Simulation summary

Within r2SCAN, Li2Bi(CO3)(PO4) in #4 is found to have an average partial charge on lithium by Bader partitioning of 0.91 e, an average partial charge on bismuth by Bader partitioning of 2.12 e, an average partial charge on carbon by Bader partitioning of 2.35 e, an average partial charge on phosphorus by Bader partitioning of 3.87 e and an average partial charge on oxygen by Bader partitioning of -1.45 e. BaAu2As2 in #11 was studied in r2SCAN, where its average partial charge on barium by Bader partitioning equals 1.37 e, its average partial charge on gold by Bader partitioning equals -0.44 e and its average partial charge on arsenic by Bader partitioning equals -0.24 e. Within r²SCAN+U, LiV2O4 in #166 is found to have an average partial charge on lithium by Bader partitioning of 0.90 e, an average partial charge on vanadium by Bader partitioning of 2.07 e and an average partial charge on oxygen by Bader partitioning of -1.26 e. CaPd4InSn2 in R-3m was studied in r2SCAN, where its average partial charge on calcium by Bader partitioning equals 1.36 e, its average partial charge on palladium by Bader partitioning equals -0.66 e, its average partial charge on indium by Bader partitioning equals 0.74 e and its average partial charge on tin by Bader partitioning equals 0.28 e. V3Mo2Fe in P4/mmm was studied in r2SCAN, where its average partial charge on vanadium by Bader partitioning equals 0.69 e, its average partial charge on molybdenum by Bader partitioning equals -0.66 e and its average partial charge on iron by Bader partitioning equals -0.75 e. Y2AuGe in #38 was studied in r2SCAN, where its average partial charge on yttrium by Bader partitioning equals 1.73 e, its average partial charge on gold by Bader partitioning equals -1.84 e and its average partial charge on germanium by Bader partitioning equals -1.62 e. Sn3Se2Cl2 in #12 was studied in r²SCAN+rVV10, where its average partial charge on tin by Bader partitioning equals 1.02 e, its average partial charge on selenium by Bader partitioning equals -0.83 e and its average partial charge on chlorine by Bader partitioning equals -0.71 e. Within r2SCAN, Sr2Ag5Ga2 in P4/mmm is found to have an average partial charge on strontium by Bader partitioning of 1.39 e, an average partial charge on silver by Bader partitioning of -0.52 e and an average partial charge on gallium by Bader partitioning of -0.08 e. Within r2SCAN, Rb2Al2Sb2O7 in #164 is found to have an average partial charge on rubidium by Bader partitioning of 0.87 e, an average partial charge on aluminum by Bader partitioning of 2.57 e, an average partial charge on antimony by Bader partitioning of 1.85 e and an average partial charge on oxygen by Bader partitioning of -1.51 e. Within r2SCAN, Pd4Pt3Cu in #12 is found to have an average partial charge on palladium by Bader partitioning of 0.06 e, an average partial charge on platinum by Bader partitioning of -0.20 e and an average partial charge on copper by Bader partitioning of 0.35 e. CuAsBrCl6 in #1 was studied in r²SCAN+U+rVV10, where its average partial charge on copper by Bader partitioning equals 0.98 e, its average partial charge on arsenic by Bader partitioning equals 1.38 e, its average partial charge on bromine by Bader partitioning equals 0.22 e and its average partial charge on chlorine by Bader partitioning equals -0.43 e. Within r²SCAN+rVV10, CsTl5Bi2 in #71 is found to have an average partial charge on cesium by Bader partitioning of 0.71 e, an average partial charge on thallium by Bader partitioning of 0.03 e and an average partial charge on bismuth by Bader partitioning of -0.43 e. ordered AgI0.8Cl0.2 in #160 was studied in r²SCAN+rVV10, where its average partial charge on silver by Bader partitioning equals 0.38 e, its average partial charge on iodine by Bader partitioning equals -0.33 e and its average partial charge on chlorine by Bader partitioning equals -0.60 e. C8H7N3O3 in Cc was studied in r²SCAN+rVV10, where its average partial charge on carbon by Bader partitioning equals 0.27 e, its average partial charge on hydrogen by Bader partitioning equals 0.16 e, its average partial charge on oxygen by Bader partitioning equals -0.73 e and its average partial charge on nitrogen by Bader partitioning equals -0.36 e. BaPd2Ga3 in #63 was studied in r2SCAN, where its average partial charge on barium by Bader partitioning equals 1.20 e, its average partial charge on palladium by Bader partitioning equals -0.73 e and its average partial charge on gallium by Bader partitioning equals 0.09 e. Within r²SCAN+rVV10, CuInGa4Te8 in #111 is found to have an average partial charge on copper by Bader partitioning of 0.20 e, an average partial charge on indium by Bader partitioning of 0.78 e, an average partial charge on gallium by Bader partitioning of 0.67 e and an average partial charge on tellurium by Bader partitioning of -0.46 e. gamma-PdCl2 was studied in r²SCAN+rVV10, where its average partial charge on palladium by Bader partitioning equals 0.71 e and its average partial charge on chlorine by Bader partitioning equals -0.35 e. Rb3Dy3PaS8 in #166 was studied in r²SCAN+rVV10, where its average partial charge on rubidium by Bader partitioning equals 0.81 e, its average partial charge on dysprosium by Bader partitioning equals 1.97 e, its average partial charge on protactinium by Bader partitioning equals 2.23 e and its average partial charge on sulfur by Bader partitioning equals -1.32 e. Within r2SCAN, Ca2Rh3PdAs4 in P-4m2 is found to have an average partial charge on calcium by Bader partitioning of 1.44 e, an average partial charge on rhodium by Bader partitioning of -0.49 e, an average partial charge on palladium by Bader partitioning of -0.33 e and an average partial charge on arsenic by Bader partitioning of -0.27 e. Au7Al5 in C2/m was studied in r2SCAN, where its average partial charge on gold by Bader partitioning equals -1.34 e and its average partial charge on aluminum by Bader partitioning equals 1.88 e. Within r2SCAN, ordered Sr0.75Ca0.25Zn in #123 is found to have an average partial charge on strontium by Bader partitioning of 1.23 e, an average partial charge on calcium by Bader partitioning of 1.29 e and an average partial charge on zinc by Bader partitioning of -1.24 e. Lu3BiO3 in #12 was studied in r2SCAN, where its average partial charge on lutetium by Bader partitioning equals 2.02 e, its average partial charge on bismuth by Bader partitioning equals -1.67 e and its average partial charge on oxygen by Bader partitioning equals -1.47 e. Within r2SCAN, Rh2TeO6 in #136 is found to have an average partial charge on rhodium by Bader partitioning of 1.52 e, an average partial charge on tellurium by Bader partitioning of 3.33 e and an average partial charge on oxygen by Bader partitioning of -1.06 e. Within r2SCAN, VMnIrAl in #216 is found to have an average partial charge on vanadium by Bader partitioning of 1.18 e, an average partial charge on manganese by Bader partitioning of -0.37 e, an average partial charge on iridium by Bader partitioning of -2.91 e and an average partial charge on aluminum by Bader partitioning of 2.10 e. Zr3NbSb in #12 was studied in r2SCAN, where its average partial charge on zirconium by Bader partitioning equals 0.67 e, its average partial charge on niobium by Bader partitioning equals -0.57 e and its average partial charge on antimony by Bader partitioning equals -1.42 e. Within r²SCAN+rVV10, Cs2PdAt6 in Fm-3m is found to have an average partial charge on cesium by Bader partitioning of 0.79 e, an average partial charge on palladium by Bader partitioning of 0.11 e and an average partial charge on astatine by Bader partitioning of -0.28 e. Within r2SCAN, HfPdAl in #189 is found to have an average partial charge on hafnium by Bader partitioning of 1.64 e, an average partial charge on palladium by Bader partitioning of -2.75 e and an average partial charge on aluminum by Bader partitioning of 1.11 e. Zr5Al2Sb in #140 was studied in r2SCAN, where its average partial charge on zirconium by Bader partitioning equals 0.87 e, its average partial charge on aluminum by Bader partitioning equals -1.24 e and its average partial charge on antimony by Bader partitioning equals -1.83 e. TlBa2ReN4 in P21/m was studied in r2SCAN, where its average partial charge on thallium by Bader partitioning equals 0.51 e, its average partial charge on barium by Bader partitioning equals 1.49 e, its average partial charge on rhenium by Bader partitioning equals 2.18 e and its average partial charge on nitrogen by Bader partitioning equals -1.42 e. Within r2SCAN, PrSbO4 in P21/c is found to have an average partial charge on praseodymium by Bader partitioning of 2.31 e, an average partial charge on antimony by Bader partitioning of 3.04 e and an average partial charge on oxygen by Bader partitioning of -1.34 e. Within r²SCAN+rVV10, La3Y2Sb3 in #193 is found to have an average partial charge on lanthanum by Bader partitioning of 1.11 e, an average partial charge on yttrium by Bader partitioning of 1.30 e and an average partial charge on antimony by Bader partitioning of -1.89 e. Ba6IrCu2 in #58 was studied in r2SCAN, where its average partial charge on barium by Bader partitioning equals 0.83 e, its average partial charge on iridium by Bader partitioning equals -2.09 e and its average partial charge on copper by Bader partitioning equals -1.43 e.